First-principles data

CaNiPt4 (Cmmm, orthorhombic) by r2SCAN => E_form -0.54 eV/atom
Rb2HgCd2Te4 (Ibam, orthorhombic) by r2SCAN+rVV10 => E_form -0.73 eV/atom
K2TlIn3O6 (C2/m, monoclinic) by r2SCAN => E_form -1.65 eV/atom
CaCuAl (Pbcm, orthorhombic) by r2SCAN => E_form -0.27 eV/atom
Pt5SiSb (P4/mmm) by r2SCAN => E_form -0.44 eV/atom
Hf8Ga3Ge11BiTe (Amm2, orthorhombic) by r2SCAN => E_form -0.50 eV/atom
La2Mo3O12 (lanthanum(III) molybdate) (C2/c, monoclinic) by r2SCAN+U => E_form -2.64 eV/atom; vs experiment: formation enthalpy -4324 kJ/mol (monoclinic)
Y2Mg2O5 (Pnnm, orthorhombic) by r2SCAN+U => E_form -3.45 eV/atom
Sr2La4Ni7Ru5 (C2/m, monoclinic) by r2SCAN => E_form -0.11 eV/atom
HfTaNbC3 (C2/c, monoclinic) by r2SCAN => E_form -0.83 eV/atom
Zr7C6 (C2/m, monoclinic) by r2SCAN => E_form -0.98 eV/atom
MgCdAlSi2N5 (P2_1, monoclinic) by HSE06 => E_form -1.03 eV/atom
TiMoAl2Si2 (F222, orthorhombic) by r2SCAN => E_form -0.39 eV/atom
BaLa2SnOS (P4/nmm, tetragonal) by PBEsol => E_form -1.98 eV/atom
neodymium hafnate pyrochlore by r2SCAN => E_form -3.83 eV/atom
Au2Ti6N5 (R-3m, rhombohedral) by r2SCAN => E_form -1.58 eV/atom
Y7ScO12 (C2/c, monoclinic) by r2SCAN+rVV10 => E_form -3.91 eV/atom
HgIn2GaSnP5 (C2, monoclinic) by r2SCAN+rVV10 => E_form -0.24 eV/atom
Ca6Cu23 (Fm-3m, cubic) by r2SCAN => E_form -0.07 eV/atom
Ca2DyNbO6 (Pc) by r2SCAN => E_form -3.40 eV/atom
NiPt2 (P-3m1, trigonal) by r2SCAN+rVV10 => E_form -0.13 eV/atom
Pt3InGe5 (Imm2, orthorhombic) by r2SCAN => E_form -0.34 eV/atom
BiIF2 (P3m1, trigonal) by r2SCAN => E_form -1.79 eV/atom
La2ThTe3 (Immm, orthorhombic) by r2SCAN => E_form -1.60 eV/atom